First-principles data

compound  system  theory  remark  Hirshfeld spin moment of Sc [μB]  total magnetization [μB]
single Sc atom on free-standing graphene with an O-doped divacancy (4 rim C atoms replaced by O)  at the global minimum of the potential energy surface  r2SCAN+rVV10  the spin state depends on the k-mesh  0.00  0